DFT (r2SCAN) gives CoZrF<sub>6</sub> (cobalt hexafluorozirconate) [I4/m] a density of 3.454 g cm⁻³, a nearest-neighbor distance averaged over all atoms of 1.995 Å, a unit-cell parameter a of 5.588 Å, a lattice constant c of 8.133 Å and an average distance from the Co site to its 6 nearest neighbors of 2.015 Å.
hybrid DFT (HSE06) predicts that MgGa2SSe3 [P1] has a density of 4.133 g cm⁻³, a nearest-neighbor distance averaged over all atoms of 2.370 Å, a unit-cell parameter a of 5.681 Å, a b lattice parameter of 5.738 Å, a lattice constant c of 6.659 Å and an average distance from the Mg site to its 4 nearest neighbors of 2.553 Å.
DFT (PBEsol) gives MgGe<sub>2</sub> [I4/mmm] a density of 4.994 g cm⁻³, a nearest-neighbor distance averaged over all atoms of 2.819 Å, a unit-cell parameter a of 3.521 Å, a lattice constant c of 9.095 Å and a minimum pair distance r<sub>min</sub> around Mg sites of 2.894 Å.
DFT (PBEsol) gives Ag<sub>7</sub>Cu<sub>2</sub>Co<sub>5</sub> [P4/mmm] a density of 10.13 g cm⁻³, a nearest-neighbor distance averaged over all atoms of 2.670 Å, a unit-cell parameter a of 2.670 Å, a lattice constant c of 27.04 Å and an average Ag-site bond length (first coordination sphere) of 2.747 Å.
DFT (r2SCAN) gives Bi<sub>2</sub>ScSb [Cmc2<sub>1</sub>] a density of 8.754 g cm⁻³, a nearest-neighbor distance averaged over all atoms of 3.052 Å, a unit-cell parameter a of 4.130 Å, a b lattice parameter of 10.59 Å, a lattice constant c of 10.14 Å and an average distance from the Sc site to its 9 nearest neighbors of 3.131 Å.
DFT (PBEsol) predicts that FePt2Co [Pmmm] has a density of 15.89 g cm⁻³, a nearest-neighbor distance averaged over all atoms of 2.638 Å, a unit-cell parameter a of 2.674 Å, a b lattice parameter of 3.685 Å, a lattice constant c of 5.355 Å and an average distance from the Co site to its 12 nearest neighbors of 2.648 Å.
DFT (PBEsol) gives Pt<sub>3</sub>Co [P4/nmm] a density of 19.16 g cm⁻³, a nearest-neighbor distance averaged over all atoms of 2.617 Å, a unit-cell parameter a of 2.714 Å, a lattice constant c of 15.16 Å and an average distance from the Pt site to its 12 nearest neighbors of 2.745 Å.
DFT (r2SCAN) gives Al<sub>3</sub>In<sub>2</sub>AsSb<sub>4</sub> [Cm] a density of 4.799 g cm⁻³, a nearest-neighbor distance averaged over all atoms of 2.626 Å, a unit-cell parameter a of 22.82 Å, a b lattice parameter of 4.414 Å, a lattice constant c of 6.227 Å and a ∠(a, c) of the conventional cell of 105.7 deg.